formula & case & theory & remark & result \\
\hline
methylated amorphous SiO₂ as a model for SiOCH, with 2.8 Si–CH₃ nm⁻² and 1.4 OH nm⁻² & reaction C4H10O3P* + H2O → BuPO3H2 + OH* at a full inhibitor layer of butylphosphonic acid (bound by BuPO3H2 + OH* → PC4H10O3* + H2O; 0.7 per nm²), 1.45 nm² surface unit cell, gas-phase pressure of 10 Pa & transition-state theory on rev-vdW-DF2//r2SCAN+rVV10 & r2SCAN+rVV10 missed its lab check on layers' densities and losses; one patch of a glass that a learned potential made; the adsorbed product is no minimum; the products lie above the transition state; the saddle covers only an earlier part of the step; the slab may have a lower form & log10 of the site-normalized net reaction rate in s⁻¹ at 150 °C, with competing channels neglected -1.2; log10 of the site-normalized net reaction rate in s⁻¹ at 250 °C, with competing channels neglected -0.9; log10 of the site-normalized net reaction rate in s⁻¹ at 350 °C, with competing channels neglected -0.6; log10 of the site-normalized net reaction rate in s⁻¹ at 450 °C, with competing channels neglected -0.4 \\
amorphous Si₃N₄ with 4.3×10¹⁴ cm⁻² NH₂ and 4.3×10¹⁴ cm⁻² NH & reaction N-H* + HfCp(NMe2)3 → N-Hf(C5H5)(NMe2)2* + HNMe2 (HfCp(NMe2)3 = (cyclopentadienyl)tris(dimethylamido)hafnium) at a full inhibitor layer of 1,2,4-triazole (bound by triazole + NH2* → C2H2N3* + NH3; 3.4 per nm²), 1.16 nm² surface unit cell, gas-phase pressure of 10 Pa & transition-state theory on r2SCAN+rVV10 & not checked against measurements; an unconfirmed saddle; its edge-sharing tetrahedra may be unusually reactive; one patch of a glass that a learned potential made; the separated products may be too high; the slab has a lower form; with estimated vibrations & log10 of the site-normalized net reaction rate in s⁻¹ at 150 °C, with competing channels neglected -1.5; log10 of the site-normalized net reaction rate in s⁻¹ at 250 °C, with competing channels neglected -2.0; log10 of the site-normalized net reaction rate in s⁻¹ at 350 °C, with competing channels neglected -2.3 \\